Within MACE-MPA-0+D3(BJ) (machine-learned potential), a neutral oxygen monovacancy (next to 6 Zn) in ordered Mg0.5Zn0.5O in P-3m1, trigonal (relative to the pure elements, supercell of 48 atoms) is found to have a formation enthalpy of 4.8 eV.
A neutral Mo vacancy (next to 3 S and 3 Te) in a sheet of Mo4SeS3Te4 (36-atom cell, from the pure elements) was studied in DFT-LDA (remark: doubtful: it includes the strain energy of another functional's geometry), where its formation enthalpy equals 4.8 eV.
A neutral yttrium-on-indium antisite defect in Y3InC in Pm-3m, cubic (relative to the pure elements, supercell of 35 atoms) was studied in MACE-MPA-0 (machine-learned potential), where its formation enthalpy equals 3.3 eV.
A neutral niobium monovacancy (site 2 of 2) in LaYNb2O8 in C2, monoclinic (relative to the pure elements, supercell of 24 atoms) was studied in SevenNet-0 (machine-learned potential), where its formation enthalpy equals 12.4 eV.
Within rev-vdW-DF2, a neutral S-on-Se antisite (site 7 of 7) in W3MoSSe7 in P3m1 (36-atom cell, from the pure elements) is found to have a formation enthalpy of -0.6 eV.
Within PET-MAD-S 1.6 (machine-learned potential), a neutral zirconium monovacancy in rock salt ZrN in Fm-3m, cubic (32-atom cell, N-rich growth conditions) is found to have a formation enthalpy of -1.0 eV.
A neutral In vacancy in Sc2InN3 in P-3m1 (48-atom cell, from the pure elements) was studied in r²SCAN, where its formation enthalpy equals 5.4 eV.
Within SevenNet-l3i5+D3(BJ) (machine-learned potential), a neutral bismuth monovacancy (site 2 of 3) in alpha-Bi2SeO5 (relative to the pure elements, supercell of 32 atoms) is found to have a formation enthalpy of 5.9 eV.